First-principles data

Q: What does DFT (r2SCAN) give for TiZrW2N4 (Amm2)?
A: The density of states within about 0.2 eV of the Fermi energy is 0.137 states/eV per atom.

Q: What does mBEEF give for the scandium tin phosphide Sc$_{2}$SnP (Cmcm) (in the Sc$_{2}$GaP lattice)?
A: The density of states within about 0.2 eV of the Fermi energy is 0.359 states/eV per atom.

Task: estimate the rev-vdW-DF2 result for Ca$_{2}$Ge$_{4}$AsP$_{3}$ (Pm).
Answer: density of states within about 0.2 eV of the Fermi energy 0.059 states/eV per atom

Task: estimate the DFT (r2SCAN) result for intermetallic MnRh (Pmma) (remark: not the ground state; doubtful).
Answer: density of states within about 0.2 eV of the Fermi energy 0.912 states/eV per atom and average Fermi velocity 3.594 10⁵ m/s

Task: estimate the r2SCAN-L result for intermetallic Co$_{2}$HfGa (P4/mmm) ((001) in-plane biaxial strain of -3%).
Answer: density of states within about 0.2 eV of the Fermi energy 0.499 states/eV per atom, average Fermi velocity 3.731 10⁵ m/s, E$_{strain}$ 19.49 meV atom⁻¹ and average in-plane stress (tensile positive) -8.189 GPa

Q: What does hybrid DFT (HSE06) give for intermetallic IrRhZnSn (F$\bar{4}$3m) (in the IrRhZnGa lattice)?
A: The density of states within about 0.2 eV of the Fermi energy is 0.293 states/eV per atom and the average Fermi velocity is 5.853 10⁵ m/s.

Task: estimate the DFT (r2SCAN) result for intermetallic AgLaPt (P4/nmm) (in the MgLaPt lattice).
Answer: density of states within about 0.2 eV of the Fermi energy 0.448 states/eV per atom, isotropically averaged Drude plasma energy 4.322 eV, free-carrier plasma energy in the ab plane 4.457 eV, c-axis Drude plasma frequency 4.038 eV, orientation-averaged ρλ product 17.24 10⁻¹⁶ Ω m² and basal-plane resistivity scaling figure of merit (ρ$_{0λ}$) 17.36 10⁻¹⁶ Ω m²

Q: What does hybrid DFT (HSE06) give for RhAg (P-3m1) (on the lattice of RhPd)?
A: The density of states within about 0.2 eV of the Fermi energy is 0.585 states/eV per atom and the average Fermi velocity is 5.769 10⁵ m/s.

Task: estimate the DFT (r2SCAN) result for Ba$_{3}$SrZn$_{2}$Bi$_{2}$Sb$_{2}$ (Pm).
Answer: density of states within about 0.2 eV of the Fermi energy 0.055 states/eV per atom

Q: What does hybrid DFT (HSE06) give for intermetallic ScAgZnAl (F$\bar{4}$3m) (biaxially strained by +3% in the (001) plane, cell otherwise fixed) (remark: doubtful: the average over energy may be far from the value at the Fermi level itself, and can even change the other way)?
A: The density of states within about 0.2 eV of the Fermi energy is 0.288 states/eV per atom.

Task: estimate the hybrid DFT (HSE06) result for intermetallic HfPdCuIn (F$\bar{4}$3m) (biaxially strained by +4.5% in the (110) plane, cell otherwise fixed).
Answer: density of states within about 0.2 eV of the Fermi energy 0.322 states/eV per atom, average Fermi velocity 5.995 10⁵ m/s, E$_{strain}$ 60.55 meV atom⁻¹ and average in-plane stress (tensile positive) 11.28 GPa

Q: What does r2SCAN-L give for intermetallic WRu$_{2}$Cu (Fm$\bar{3}$m)?
A: The density of states within about 0.2 eV of the Fermi energy is 1.104 states/eV per atom and the average Fermi velocity is 3.014 10⁵ m/s.